Relaxed structures from a DFT study of these cases:
- atomic Cl on the Si/Ti-terminated C54-TiSi2(131) surface; axes a < b < c, 1.4 Cl atoms/nm²
- subsurface interstitial Cl under the Si/Ti-terminated C54-TiSi2(131) surface; axes a < b < c, 1.4 Cl atoms/nm²
- inward diffusion of Cl at the Si/Ti-terminated C54-TiSi2(131) surface; axes a < b < c, 1.4 Cl atoms/nm²
- outward diffusion of Cl at the Si/Ti-terminated C54-TiSi2(131) surface; axes a < b < c, 1.4 Cl atoms/nm²
- the transition state for diffusion of Cl into the Si/Ti-terminated C54-TiSi2(131) surface; axes a < b < c, 1.4 Cl atoms/nm²

They can include metastable forms, forms that only their symmetry keeps from distorting, and reference structures, such as a clean host or a free molecule. Many lattices were held, and may come from another functional. Learned potentials proposed many of the starting structures, and made any amorphous part.

A slab (1 Cl, 40 Si and 20 Ti atoms), relaxed in rev-vdW-DF2 with the first 18 atoms held:
61
Lattice="8.3057 0 0 -4.139 8.8658 0 0 0 23.3" pbc="T T F"
Si -1.577 3.965 5.5
Si 1.216 3.954 5.54
Ti 3.972 3.96 5.52
Ti -2.25 8.393 5.52
Si 0.507 8.398 5.5
Si 3.299 8.387 5.54
Si 0.493 1.588 6.075
Si 3.285 1.577 6.115
Ti 6.042 1.582 6.095
Ti -0.18 6.015 6.095
Si 2.576 6.021 6.075
Si 5.368 6.01 6.115
Ti -0.194 3.316 7.821
Si 2.562 3.321 7.801
Si 5.355 3.31 7.841
Si -0.868 7.743 7.841
Ti 1.889 7.749 7.821
Si 4.646 7.754 7.801
Si 4.609 0.954 8.326
Si -1.614 5.389 8.327
Ti 1.864 0.94 8.367
Si 7.421 0.932 8.384
Si 1.199 5.365 8.386
Ti 3.949 5.372 8.37
Si 1.182 2.661 10.133
Ti 3.954 2.675 10.105
Si 6.71 2.664 10.098
Ti -2.269 7.107 10.11
Si 0.488 7.099 10.097
Si 3.261 7.093 10.133
Si 0.454 0.302 10.661
Si 3.265 0.299 10.693
Ti 6.01 0.291 10.687
Ti -0.213 4.726 10.685
Si 2.546 4.733 10.675
Si 5.342 4.729 10.692
Ti -0.205 2.018 12.445
Si 2.545 2.048 12.389
Ti 1.865 6.451 12.441
Si 4.625 6.47 12.399
Si 5.351 2.001 12.466
Si -0.883 6.434 12.465
Si -1.637 4.067 12.947
Ti -2.302 8.542 12.915
Ti 3.931 4.097 12.969
Si 0.439 8.503 12.958
Si 3.276 8.493 13.05
Si 1.2 4.067 13.06
Si 1.236 1.384 14.737
Ti 3.935 1.384 14.667
Si 6.592 1.412 14.673
Ti -2.284 5.807 14.664
Si 3.299 5.829 14.718
Si 0.341 5.867 14.677
Ti -0.27 3.437 15.233
Si 2.532 3.493 15.247
Si -3.636 7.944 15.199
Si 5.262 3.494 15.283
Si -1.047 7.97 15.258
Ti 1.824 7.855 15.392
Cl 1.868 7.773 17.623

A slab (1 Cl, 40 Si and 20 Ti atoms), relaxed in rev-vdW-DF2 with the first 18 atoms held:
61
Lattice="8.3057 0 0 -4.139 8.8658 0 0 0 23.3" pbc="T T F"
Si -1.577 3.965 5.5
Si 1.216 3.954 5.54
Ti 3.972 3.96 5.52
Ti -2.25 8.393 5.52
Si 0.507 8.398 5.5
Si 3.299 8.387 5.54
Si 0.493 1.588 6.075
Si 3.285 1.577 6.115
Ti 6.042 1.582 6.095
Ti -0.18 6.015 6.095
Si 2.576 6.021 6.075
Si 5.368 6.01 6.115
Ti -0.194 3.316 7.821
Si 2.562 3.321 7.801
Si 5.355 3.31 7.841
Si -0.868 7.743 7.841
Ti 1.889 7.749 7.821
Si 4.646 7.754 7.801
Si 4.609 0.956 8.327
Si -1.613 5.391 8.322
Ti 1.864 0.94 8.369
Si 7.424 0.929 8.388
Si 1.196 5.366 8.375
Ti 3.948 5.373 8.361
Si 1.168 2.659 10.129
Ti 3.952 2.671 10.112
Si 6.707 2.665 10.098
Ti -2.262 7.106 10.113
Si 0.489 7.098 10.093
Si 3.276 7.092 10.136
Si 2.531 4.731 10.631
Si 0.468 0.301 10.684
Si 3.259 0.296 10.684
Ti 6.017 0.29 10.691
Ti -0.221 4.727 10.675
Si 5.344 4.73 10.683
Si 2.537 2.021 12.39
Ti 1.899 6.45 12.413
Si 4.64 6.47 12.414
Ti -0.224 2.024 12.458
Si 5.335 2.008 12.464
Si -0.897 6.435 12.452
Ti 3.893 4.099 12.871
Si -1.655 4.087 12.965
Si 1.203 4.055 12.99
Ti -2.286 8.532 12.994
Si 0.461 8.491 12.957
Si 3.301 8.495 13.084
Si 0.458 5.878 14.528
Ti 3.916 1.368 14.648
Si 6.572 1.437 14.692
Si 3.357 5.777 14.747
Si 1.198 1.402 14.755
Ti -2.202 5.755 14.814
Si 2.524 3.492 15.184
Si 5.062 3.52 15.197
Ti 1.86 7.857 15.236
Ti -0.29 3.498 15.284
Si -3.686 7.894 15.253
Si -0.905 7.928 15.29
Cl -0.955 4.775 17.135

A slab (1 Cl, 40 Si and 20 Ti atoms), relaxed in rev-vdW-DF2 with the first 18 atoms held:
61
Lattice="8.3057 0 0 -4.139 8.8658 0 0 0 23.3" pbc="T T F"
Si -1.577 3.965 5.5
Si 1.216 3.954 5.54
Ti 3.972 3.96 5.52
Ti -2.25 8.393 5.52
Si 0.507 8.398 5.5
Si 3.299 8.387 5.54
Si 0.493 1.588 6.075
Si 3.285 1.577 6.115
Ti 6.042 1.582 6.095
Ti -0.18 6.015 6.095
Si 2.576 6.021 6.075
Si 5.368 6.01 6.115
Ti -0.194 3.316 7.821
Si 2.562 3.321 7.801
Si 5.355 3.31 7.841
Si -0.868 7.743 7.841
Ti 1.889 7.749 7.821
Si 4.646 7.754 7.801
Si 4.608 0.957 8.324
Si -1.611 5.389 8.325
Ti 1.864 0.941 8.366
Si 7.42 0.932 8.385
Si 1.201 5.365 8.379
Ti 3.947 5.372 8.364
Si 1.18 2.662 10.132
Ti 3.956 2.669 10.116
Si 6.707 2.667 10.098
Ti -2.275 7.108 10.102
Si 0.488 7.099 10.082
Si 3.264 7.092 10.132
Si 0.462 0.305 10.67
Si 3.252 0.298 10.688
Ti 6.012 0.297 10.693
Ti -0.221 4.723 10.686
Si 2.537 4.722 10.673
Si 5.346 4.724 10.695
Si 4.617 6.483 12.328
Ti -0.215 2.031 12.43
Si 2.553 2.047 12.389
Si -0.932 6.464 12.378
Ti 1.871 6.464 12.405
Si 5.35 2.021 12.492
Si -1.647 4.082 12.997
Ti 3.944 4.104 12.979
Ti -2.293 8.549 12.996
Si 0.466 8.496 12.982
Si 1.219 4.065 13.071
Si 3.284 8.505 13.075
Si 0.325 5.906 14.531
Si 6.609 1.399 14.609
Si 1.175 1.434 14.743
Ti 3.959 1.37 14.671
Ti -2.289 5.826 14.731
Si 3.302 5.858 14.656
Ti -0.247 3.548 15.283
Si 2.611 3.485 15.269
Ti 1.834 7.79 15.275
Si -0.956 7.942 15.296
Si -3.679 7.969 15.251
Si 1.634 5.324 16.504
Cl -2 4.46 16.691

A slab (1 Cl, 40 Si and 20 Ti atoms), relaxed in rev-vdW-DF2 with the first 18 atoms held:
61
Lattice="8.3057 0 0 -4.139 8.8658 0 0 0 23.3" pbc="T T F"
Si -1.577 3.965 5.5
Si 1.216 3.954 5.54
Ti 3.972 3.96 5.52
Ti -2.25 8.393 5.52
Si 0.507 8.398 5.5
Si 3.299 8.387 5.54
Si 0.493 1.588 6.075
Si 3.285 1.577 6.115
Ti 6.042 1.582 6.095
Ti -0.18 6.015 6.095
Si 2.576 6.021 6.075
Si 5.368 6.01 6.115
Ti -0.194 3.316 7.821
Si 2.562 3.321 7.801
Si 5.355 3.31 7.841
Si -0.868 7.743 7.841
Ti 1.889 7.749 7.821
Si 4.646 7.754 7.801
Si 4.609 0.957 8.319
Si -1.61 5.391 8.318
Ti 1.865 0.944 8.364
Si 7.423 0.925 8.367
Si 1.2 5.365 8.384
Ti 3.949 5.373 8.382
Si 1.197 2.7 10.116
Ti 3.936 2.671 10.1
Si 6.727 2.651 10.093
Ti -2.266 7.099 10.119
Si 0.5 7.104 10.097
Si 3.293 7.086 10.145
Si 0.504 0.351 10.572
Si 5.371 4.68 10.621
Si 3.267 0.297 10.679
Ti 6.042 0.285 10.732
Ti -0.209 4.73 10.695
Si 2.552 4.75 10.703
Si 2.513 2.056 12.343
Si 4.805 6.306 12.32
Si 5.3 2.054 12.402
Ti -0.208 1.997 12.47
Si -0.836 6.417 12.494
Ti 1.897 6.511 12.474
Si 0.332 8.526 12.913
Si -1.624 4.058 13.012
Ti 3.922 4.092 13.021
Ti -2.343 8.527 12.975
Si 1.193 4.093 13.086
Cl 3.287 8.531 13.084
Ti 3.887 1.437 14.614
Ti -2.27 5.847 14.684
Si 1.273 1.4 14.807
Si 0.38 5.894 14.804
Si 3.318 5.853 14.825
Si 6.362 1.657 14.882
Ti 1.865 7.984 15.087
Ti -0.242 3.406 15.284
Si 2.513 3.532 15.296
Si -0.892 7.968 15.255
Si 5.122 3.622 15.448
Si -3.552 7.835 15.499
Si 7.832 0.835 16.567

A slab (1 Cl, 40 Si and 20 Ti atoms), relaxed in rev-vdW-DF2 with the first 18 atoms held:
61
Lattice="8.3057 0 0 -4.139 8.8658 0 0 0 23.3" pbc="T T F"
Si -1.577 3.965 5.5
Si 1.216 3.954 5.54
Ti 3.972 3.96 5.52
Ti -2.25 8.393 5.52
Si 0.507 8.398 5.5
Si 3.299 8.387 5.54
Si 0.493 1.588 6.075
Si 3.285 1.577 6.115
Ti 6.042 1.582 6.095
Ti -0.18 6.015 6.095
Si 2.576 6.021 6.075
Si 5.368 6.01 6.115
Ti -0.194 3.316 7.821
Si 2.562 3.321 7.801
Si 5.355 3.31 7.841
Si -0.868 7.743 7.841
Ti 1.889 7.749 7.821
Si 4.646 7.754 7.801
Si 4.591 0.969 8.312
Si -1.614 5.396 8.331
Ti 1.866 0.932 8.39
Si 7.438 0.945 8.376
Si 1.233 5.344 8.381
Ti 3.965 5.357 8.361
Si 0.415 7.112 9.939
Si 3.365 7.151 9.955
Si 1.205 2.677 10.135
Ti 3.956 2.656 10.141
Si 6.719 2.693 10.1
Ti -2.242 7.109 10.186
Ti 5.997 0.339 10.608
Si 0.461 0.306 10.746
Ti -0.212 4.735 10.69
Si 5.331 4.718 10.691
Si 2.554 4.8 10.726
Si 3.286 0.29 10.76
Cl 2.044 7.555 12.326
Ti -0.303 2.012 12.448
Si 2.595 1.974 12.417
Si 5.295 2.004 12.537
Si -0.893 6.399 12.495
Si 4.818 6.385 12.515
Si 1.197 3.9 12.839
Si -1.686 4.1 12.989
Ti 3.889 4.115 13.004
Ti -2.336 8.534 13.126
Si 3.562 8.614 13.722
Ti 1.438 5.925 14.114
Si -0.063 7.949 14.204
Si 1.146 1.629 14.68
Ti 3.825 1.565 14.805
Si 6.46 1.562 14.756
Ti -2.056 5.888 14.831
Si 3.73 5.875 15.052
Ti -0.303 3.69 15.187
Si 2.421 3.715 15.237
Si 5.119 3.699 15.423
Si -3.625 7.971 15.786
Ti 2.057 7.994 15.786
Si -1.312 8.325 16.201
Si 0.052 6.292 16.26

A slab (1 Cl, 40 Si and 20 Ti atoms), relaxed in rev-vdW-DF2 with the first 18 atoms held:
61
Lattice="8.3057 0 0 -4.139 8.8658 0 0 0 23.3" pbc="T T F"
Si -1.577 3.965 5.5
Si 1.216 3.954 5.54
Ti 3.972 3.96 5.52
Ti -2.25 8.393 5.52
Si 0.507 8.398 5.5
Si 3.299 8.387 5.54
Si 0.493 1.588 6.075
Si 3.285 1.577 6.115
Ti 6.042 1.582 6.095
Ti -0.18 6.015 6.095
Si 2.576 6.021 6.075
Si 5.368 6.01 6.115
Ti -0.194 3.316 7.821
Si 2.562 3.321 7.801
Si 5.355 3.31 7.841
Si -0.868 7.743 7.841
Ti 1.889 7.749 7.821
Si 4.646 7.754 7.801
Si 4.61 0.957 8.327
Si -1.614 5.387 8.321
Ti 1.867 0.94 8.372
Si 7.422 0.931 8.383
Si 1.201 5.367 8.382
Ti 3.947 5.373 8.358
Si 1.185 2.657 10.144
Ti 3.954 2.668 10.114
Si 6.711 2.664 10.095
Ti -2.278 7.109 10.102
Si 0.477 7.109 10.071
Si 3.26 7.099 10.118
Si 0.461 0.293 10.685
Si 3.253 0.292 10.712
Ti 5.999 0.289 10.697
Ti -0.213 4.734 10.676
Si 2.547 4.732 10.664
Si 5.339 4.731 10.677
Ti -0.211 2.035 12.411
Si 2.544 2.043 12.384
Si 5.329 2.005 12.447
Si -0.917 6.494 12.396
Ti 1.867 6.478 12.387
Si 4.62 6.484 12.356
Si -1.635 4.073 12.958
Ti 3.945 4.099 12.966
Ti -2.298 8.546 13.042
Si 0.435 8.501 13.037
Si 1.208 4.085 13.057
Si 3.291 8.501 13.07
Si 0.323 5.884 14.497
Si 6.664 1.46 14.598
Ti -2.291 5.849 14.615
Si 1.157 1.468 14.703
Si 3.29 5.819 14.702
Ti 3.98 1.38 14.792
Si 4.562 7.913 15.236
Ti -0.222 3.524 15.262
Si 2.579 3.48 15.276
Si 5.323 3.529 15.261
Ti 1.821 7.839 15.28
Si 1.555 5.304 16.531
Cl 4.304 0.016 16.749

A slab (1 Cl, 40 Si and 20 Ti atoms), relaxed in rev-vdW-DF2 with the first 18 atoms held:
61
Lattice="8.3057 0 0 -4.139 8.8658 0 0 0 23.3" pbc="T T F"
Si -1.577 3.965 5.5
Si 1.216 3.954 5.54
Ti 3.972 3.96 5.52
Ti -2.25 8.393 5.52
Si 0.507 8.398 5.5
Si 3.299 8.387 5.54
Si 0.493 1.588 6.075
Si 3.285 1.577 6.115
Ti 6.042 1.582 6.095
Ti -0.18 6.015 6.095
Si 2.576 6.021 6.075
Si 5.368 6.01 6.115
Ti -0.194 3.316 7.821
Si 2.562 3.321 7.801
Si 5.355 3.31 7.841
Si -0.868 7.743 7.841
Ti 1.889 7.749 7.821
Si 4.646 7.754 7.801
Si 4.662 1.038 8.124
Si 7.371 0.959 8.256
Ti 1.864 0.956 8.355
Si -1.611 5.404 8.366
Si 1.206 5.355 8.389
Ti 3.959 5.361 8.428
Si 3.638 0.118 10.049
Ti 3.979 2.635 10.093
Si 6.667 2.639 10.114
Si 1.207 2.705 10.101
Si 0.624 6.93 10.243
Ti -2.271 7.113 10.204
Si 0.228 0.373 10.284
Si 3.357 6.984 10.325
Ti 6.066 0.204 10.804
Si 2.588 4.626 10.799
Ti -0.242 4.664 10.769
Si 5.348 4.699 10.797
Cl 2.029 0.258 11.84
Si 5.133 1.845 12.511
Ti -0.276 1.908 12.485
Ti 1.878 6.369 12.55
Si 4.655 6.337 12.631
Si -0.858 6.312 12.685
Si 1.135 4.008 12.971
Si -1.679 3.937 13.077
Ti 3.882 3.931 13.132
Si 3.301 8.373 13.13
Si 0.451 8.352 13.246
Ti -2.344 8.287 13.957
Si 1.841 2.058 14.097
Si 6.523 1.338 14.649
Si 3.265 5.652 14.841
Ti -2.167 5.652 14.907
Si 0.513 5.67 14.859
Ti 4.014 1.233 14.994
Ti -0.201 3.247 15.338
Si 5.322 3.385 15.445
Ti 1.995 7.794 15.393
Si -0.558 7.705 15.711
Si 0.187 0.659 15.815
Si 2.684 3.493 15.763
Si 4.558 7.225 16.128

A slab (1 Cl, 40 Si and 20 Ti atoms), relaxed in rev-vdW-DF2 with the first 18 atoms held:
61
Lattice="8.3057 0 0 -4.139 8.8658 0 0 0 23.3" pbc="T T F"
Si -1.577 3.965 5.5
Si 1.216 3.954 5.54
Ti 3.972 3.96 5.52
Ti -2.25 8.393 5.52
Si 0.507 8.398 5.5
Si 3.299 8.387 5.54
Si 0.493 1.588 6.075
Si 3.285 1.577 6.115
Ti 6.042 1.582 6.095
Ti -0.18 6.015 6.095
Si 2.576 6.021 6.075
Si 5.368 6.01 6.115
Ti -0.194 3.316 7.821
Si 2.562 3.321 7.801
Si 5.355 3.31 7.841
Si -0.868 7.743 7.841
Ti 1.889 7.749 7.821
Si 4.646 7.754 7.801
Si 4.658 1.037 8.129
Si 7.365 0.963 8.248
Ti 1.862 0.957 8.356
Si -1.609 5.406 8.372
Si 1.208 5.355 8.388
Ti 3.963 5.361 8.429
Si 3.632 0.112 10.056
Ti 3.981 2.63 10.095
Si 6.681 2.625 10.122
Si 1.208 2.712 10.078
Si 0.625 6.924 10.246
Ti -2.27 7.11 10.219
Si 0.215 0.36 10.26
Si 3.363 6.976 10.338
Ti 6.064 0.197 10.805
Si 2.595 4.62 10.801
Ti -0.233 4.66 10.765
Si 5.356 4.689 10.799
Cl 1.98 0.371 11.871
Si 5.135 1.837 12.511
Ti -0.224 1.872 12.493
Ti 1.884 6.359 12.547
Si 4.668 6.335 12.62
Si -0.863 6.321 12.662
Si 1.158 3.998 12.956
Si -1.654 3.927 13.063
Ti 3.906 3.928 13.135
Si 3.3 8.354 13.14
Si 0.453 8.344 13.232
Ti -2.321 8.282 13.933
Si 1.853 2.08 14.143
Si 6.513 1.34 14.644
Si 0.515 5.667 14.838
Si 3.275 5.651 14.828
Ti -2.163 5.639 14.896
Ti 4.02 1.223 14.987
Ti -0.209 3.247 15.328
Ti 1.993 7.786 15.396
Si 5.338 3.374 15.453
Si 0.213 0.656 15.723
Si -0.558 7.696 15.708
Si 2.733 3.506 15.792
Si 4.562 7.22 16.119

A slab (1 Cl, 40 Si and 20 Ti atoms), relaxed in rev-vdW-DF2 with the first 18 atoms held:
61
Lattice="8.3057 0 0 -4.139 8.8658 0 0 0 23.3" pbc="T T F"
Si -1.577 3.965 5.5
Si 1.216 3.954 5.54
Ti 3.972 3.96 5.52
Ti -2.25 8.393 5.52
Si 0.507 8.398 5.5
Si 3.299 8.387 5.54
Si 0.493 1.588 6.075
Si 3.285 1.577 6.115
Ti 6.042 1.582 6.095
Ti -0.18 6.015 6.095
Si 2.576 6.021 6.075
Si 5.368 6.01 6.115
Ti -0.194 3.316 7.821
Si 2.562 3.321 7.801
Si 5.355 3.31 7.841
Si -0.868 7.743 7.841
Ti 1.889 7.749 7.821
Si 4.646 7.754 7.801
Si 4.618 0.98 8.292
Si -1.612 5.39 8.33
Ti 1.87 0.942 8.382
Si 7.426 0.926 8.387
Si 1.207 5.353 8.372
Ti 3.948 5.371 8.38
Si 1.116 2.694 10.044
Si 6.699 2.672 10.067
Si 0.549 7.027 10.104
Ti -2.284 7.086 10.121
Ti 3.927 2.655 10.155
Si 3.283 7.095 10.151
Si 3.366 0.15 10.525
Si 0.436 0.312 10.656
Ti 6.01 0.287 10.676
Ti -0.21 4.71 10.744
Si 5.339 4.716 10.709
Si 2.527 4.764 10.66
Si 5.444 2.045 12.4
Cl 2.525 2.072 12.382
Si 4.62 6.494 12.401
Ti -0.167 2.071 12.469
Si -0.883 6.454 12.504
Ti 1.882 6.484 12.465
Si 0.462 8.5 12.929
Ti -2.283 8.598 12.949
Si -1.656 4.102 13.016
Ti 3.896 4.076 12.996
Si 3.308 8.536 13.103
Si 1.004 4.293 13.245
Ti 3.859 1.445 14.508
Si 6.473 1.499 14.673
Ti -2.314 5.845 14.705
Si 3.261 5.833 14.78
Si 1.222 1.391 14.92
Si 0.322 5.911 14.996
Ti 1.852 7.952 15.242
Ti -0.286 3.396 15.332
Si 4.604 7.894 15.292
Si -0.946 7.999 15.252
Si 2.528 3.504 15.355
Si 5.192 3.509 15.354
Si 7.75 0.871 16.612

A slab (1 Cl, 40 Si and 20 Ti atoms), relaxed in rev-vdW-DF2 with the first 18 atoms held:
61
Lattice="8.3057 0 0 -4.139 8.8658 0 0 0 23.3" pbc="T T F"
Si -1.577 3.965 5.5
Si 1.216 3.954 5.54
Ti 3.972 3.96 5.52
Ti -2.25 8.393 5.52
Si 0.507 8.398 5.5
Si 3.299 8.387 5.54
Si 0.493 1.588 6.075
Si 3.285 1.577 6.115
Ti 6.042 1.582 6.095
Ti -0.18 6.015 6.095
Si 2.576 6.021 6.075
Si 5.368 6.01 6.115
Ti -0.194 3.316 7.821
Si 2.562 3.321 7.801
Si 5.355 3.31 7.841
Si -0.868 7.743 7.841
Ti 1.889 7.749 7.821
Si 4.646 7.754 7.801
Si 4.665 1.049 8.101
Ti 1.856 0.957 8.347
Si 7.381 0.955 8.263
Si -1.611 5.395 8.355
Si 1.202 5.356 8.397
Ti 3.952 5.363 8.429
Si 3.677 0.106 10
Ti 3.98 2.626 10.109
Si 6.66 2.643 10.112
Si 1.21 2.688 10.147
Ti -2.271 7.092 10.17
Si 0.237 0.402 10.326
Si 0.638 6.924 10.264
Si 3.349 6.997 10.316
Si 2.574 4.637 10.799
Ti -0.25 4.667 10.782
Si 5.336 4.695 10.791
Ti 6.067 0.217 10.864
Cl 2.116 0.12 11.74
Ti -0.345 1.951 12.473
Si 5.191 1.866 12.592
Ti 1.908 6.387 12.586
Si 4.647 6.357 12.601
Si -0.855 6.305 12.715
Si 1.017 4.087 13.019
Ti 3.848 3.944 13.107
Si -1.73 3.961 13.111
Si 0.494 8.373 13.281
Si 3.394 8.386 13.332
Si 1.955 2.083 13.769
Ti -2.254 8.316 13.892
Si 6.649 1.263 14.861
Ti -2.258 5.708 14.908
Si 0.45 5.672 14.903
Si 3.323 5.653 14.877
Ti 3.981 1.209 15.045
Ti -0.197 3.256 15.347
Si 5.33 3.369 15.414
Ti 1.866 7.731 15.481
Si 2.628 3.403 15.694
Si 4.374 7.752 15.739
Si -0.674 7.668 15.83
Si 1.349 1.211 15.975

A slab (1 Cl, 40 Si and 20 Ti atoms), relaxed in rev-vdW-DF2 with the first 18 atoms held:
61
Lattice="8.3057 0 0 -4.139 8.8658 0 0 0 23.3" pbc="T T F"
Si -1.577 3.965 5.5
Si 1.216 3.954 5.54
Ti 3.972 3.96 5.52
Ti -2.25 8.393 5.52
Si 0.507 8.398 5.5
Si 3.299 8.387 5.54
Si 0.493 1.588 6.075
Si 3.285 1.577 6.115
Ti 6.042 1.582 6.095
Ti -0.18 6.015 6.095
Si 2.576 6.021 6.075
Si 5.368 6.01 6.115
Ti -0.194 3.316 7.821
Si 2.562 3.321 7.801
Si 5.355 3.31 7.841
Si -0.868 7.743 7.841
Ti 1.889 7.749 7.821
Si 4.646 7.754 7.801
Si 4.62 0.982 8.29
Si -1.612 5.391 8.326
Ti 1.871 0.943 8.39
Si 7.428 0.924 8.388
Si 1.209 5.355 8.366
Ti 3.949 5.373 8.374
Si 1.127 2.697 10.053
Si 6.693 2.664 10.085
Si 0.547 7.032 10.087
Ti -2.287 7.086 10.115
Si 3.287 7.097 10.146
Ti 3.923 2.645 10.161
Si 3.369 0.148 10.514
Si 0.447 0.323 10.651
Ti 6.011 0.283 10.694
Ti -0.213 4.718 10.717
Si 5.329 4.713 10.697
Si 2.537 4.759 10.657
Cl 2.561 2.053 12.381
Ti 1.866 6.504 12.43
Si 4.632 6.487 12.384
Si 5.481 2.017 12.486
Ti -0.163 2.053 12.499
Si -0.905 6.477 12.461
Si -1.63 4.13 12.923
Si 0.457 8.508 12.948
Ti -2.294 8.603 12.969
Ti 3.912 4.085 13.079
Si 3.299 8.514 13.058
Si 1.038 4.297 13.184
Ti 3.871 1.43 14.543
Ti -2.368 5.843 14.693
Si 3.259 6.047 14.661
Si 6.662 1.343 14.834
Si 0.288 5.895 14.932
Si 1.155 1.297 14.961
Si 5.503 3.376 15.109
Ti -0.273 3.449 15.187
Si 2.244 3.384 15.251
Ti 1.745 7.92 15.257
Si -1.007 7.985 15.253
Si 4.605 7.919 15.418
Si 3.926 4.558 16.43
